First-principles data

When a free-standing ZrO2 slab (parent phase: tetragonal P42/nmc, orientation: (101), cation layers: 5) ((a, b, c) = (3.6, 3.6, 5.2) Å for indexing, 2:1 F-for-O exchange on both faces, 4 O replaced per face per 45 Å² cell) is calculated with r²SCAN+rVV10 (remark: not checked against measurements; it may have no barrier to the lower form; only metastable), the mean Bader charge of the cations in cation layer 1, counted inward from the surface and averaged over the two faces is 2.76 e, the mean Bader charge of the cations in cation layer 2, counted inward from the surface and averaged over the two faces is 2.68 e and the mean Bader charge of the cations in cation layer 3, counted inward from the surface and averaged over the two faces is 2.69 e.